Compound  Symmetry  System  Theory  E_vac − E_CBM [eV]
BiCa2  I4/mmm  (110) surface plane, a half-occupied layer of Ca termination above CaBi, from the bulk band edges  r2SCAN+rVV10  2.24
defect chalcopyrite zinc indium selenide  -  (001) surface plane, a half-occupied layer of In termination above 2 Se, from the bulk band edges  r2SCAN+rVV10  4.33
Sc2Ba3O5S  P4/mmm  (001) surface plane, a half-occupied layer of S termination above Ba, from the bulk band edges  HSE  1.68
PbFe2(AsO4)2(OH)2  C2/m  (20-1) surface, ending in half a plane of PbFe2 over 2 O, from the bulk band edges  r2SCAN+U  5.03